First-principles data

At the r2SCAN+rVV10 level, one W atom on free-standing monolayer 1H-MoSe2 with two Se vacancies, one in each face and as close as they can be (where it lands) (remark: this method missed its lab check) shows an atom-to-midplane distance of the sheet of 1.45 Å.

According to r2SCAN+rVV10, a single Sb atom on freestanding graphene with a double vacancy (at the first-order saddle point of the penetration path) has an atom-to-midplane distance of the sheet of 0.00 Å, a QTAIM charge of Sb of 1.69 e, a Sb magnetic moment (Hirshfeld) of 0.00 μ_B, a M_tot of 0 μ_B, a minimum Sb–C distance of 2.03 Å and a sheet deformation energy of 3.58 eV.

At the r2SCAN+rVV10 level, Na (single atom) / free-standing 1L h-BN with tetravacancy (1 N + 3 adjacent atoms missing) (at the first-order saddle point of the penetration path) shows an atom-to-midplane distance of the sheet of 0.57 Å, a QTAIM charge of Na of 0.90 e, a Na magnetic moment (Hirshfeld) of 0.00 μ_B, a M_tot of 1 μ_B, a minimum Na–N distance of 2.44 Å and a minimum Na–B distance of 2.78 Å.

According to r2SCAN+rVV10, one Pt atom on free-standing monolayer h-BN with a single B vacancy, at 2% biaxial tension (as adsorbed) (remark: this method missed its lab check) has an atom-to-midplane distance of the sheet of 1.11 Å.

At the r2SCAN+rVV10 level, Pd/h-BN (one Pd atom, pristine unsupported monolayer) (as adsorbed) (remark: this method missed its lab check) shows an atom-to-midplane distance of the sheet of 2.10 Å.

According to r2SCAN+rVV10, isolated Au atom on suspended pristine bilayer SiO2 (hexagonal) (at its most stable site) has an atom-to-midplane distance of the sheet of 0.00 Å, a QTAIM charge of Au of -0.02 e, an Au magnetic moment (Hirshfeld) of 0.64 μ_B, a M_tot of 1 μ_B, a minimum Au–O distance of 3.08 Å and a minimum Au–Si distance of 3.44 Å.

At the r2SCAN+rVV10 level, single Mn atom on freestanding graphene containing a C monovacancy at 2% biaxial tension (as adsorbed) (remark: this method missed its lab check) shows an atom-to-midplane distance of the sheet of 1.01 Å.

According to r2SCAN+rVV10, one O atom on free-standing graphene with a single C vacancy (where it lands) has a distance to the membrane center plane of 0.20 Å, a QTAIM charge of O of -1.07 e, a magnetic moment in the PAW sphere of O of 0.00 μB, a minimum guest-to-sheet oxygen–carbon distance r_min of 1.49 Å, a displacement of the most displaced sheet atom of 0.26 Å and a net spin magnetisation of 0.00 μ_B.

At the r2SCAN+rVV10 level, Ir single atom on defective free-standing 1H-MoS2 monolayer with one missing Mo atom (as adsorbed) (remark: this method missed its lab check) shows an atom-to-midplane distance of the sheet of 0.00 Å.

According to r2SCAN+rVV10, an isolated Ru atom on suspended defect-free single-layer 2H-WSe2, strained 2% biaxially in tension (as adsorbed) (remark: this method missed its lab check) has an atom-to-midplane distance of the sheet of 2.73 Å.

According to r2SCAN+rVV10, single Ga atom on freestanding graphene with a V3 defect (at its most stable site) has an atom-to-midplane distance of the sheet of 0.21 Å, a QTAIM charge of Ga of 1.31 e, a Ga magnetic moment (Hirshfeld) of 0.04 μ_B, a M_tot of 1 μ_B and a minimum Ga–C distance of 1.87 Å.

At the r2SCAN+rVV10 level, single Al atom on a pristine graphene monolayer without a substrate (at the first-order saddle point of the penetration path) shows an atom-to-midplane distance of the sheet of 1.32 Å, a QTAIM charge of Al of 2.03 e, an Al magnetic moment (Hirshfeld) of 0.40 μ_B, a M_tot of 1 μ_B, a minimum Al–C distance of 1.89 Å and a sheet deformation energy of 12.76 eV.

According to rev-vdW-DF2, lone hafnium atom on a free-standing one-layer 1H-TaS2 membrane with one vacant S column (two S atoms missing) (at the first-order saddle point of the penetration path) has an atom-to-midplane distance of the sheet of 0.53 Å, a QTAIM charge of Hf of 1.42 e, a Hf magnetic moment (Hirshfeld) of 0.00 μ_B, a M_tot of 0 μ_B, a minimum Hf–S distance of 2.48 Å and a minimum Hf–Ta distance of 2.77 Å.

At the r2SCAN+rVV10 level, isolated V atom on suspended pristine bilayer SiO2 (hexagonal) (at the first-order saddle point of the penetration path) shows an atom-to-midplane distance of the sheet of 1.17 Å, a QTAIM charge of V of 0.35 e, a V magnetic moment (Hirshfeld) of 4.03 μ_B, a M_tot of 5 μ_B, a minimum V–O distance of 2.34 Å and a minimum V–Si distance of 2.93 Å.

At the r2SCAN+rVV10 level, Mg (single atom) / free-standing pristine 1L 1T-TiS2 (as adsorbed) (remark: this method missed its lab check) shows an atom-to-midplane distance of the sheet of 2.59 Å.

At the r2SCAN+rVV10 level, one Cs atom on free-standing nanoporous graphene with a H-terminated one-ring pore (6 C atoms removed, 6 rim atoms each bonded to one H) (as adsorbed) (remark: this method missed its lab check) shows an atom-to-midplane distance of the sheet of 2.87 Å.